DFT results

Within PBEsol, AlRhCo2 [P2/m] (on the lattice of IrRhCo2) is found to have an average nearest-neighbor distance of 2.502 Å and an avg. NN distance at the Al site (14 neighbors) of 2.740 Å. cubic perovskite barium titanate (biaxially strained by +1.6% in the (001) plane, cell otherwise fixed) was studied in r²SCAN, where its average nearest-neighbor distance equals 2.180 Å, its shortest Ba–neighbor distance in the first coordination shell equals 2.847 Å and its longest Ba bond length in the first coordination shell equals 2.869 Å.